DFT results

compound; space group; system; method; linear-response Curie–Weiss temperature ΘCW [K]; expt.
MnO (manganous oxide); P42/mnm, no. 136; -; r²SCAN linear response; -1030; MnO (fcc, Fm-3m): Curie-Weiss temperature = -610 K
Fe2O3; R-3; transition: Curie; PBE+U linear response; -848; Fe2O3 (hematite, R-3c): Curie-Weiss temperature = -2940 K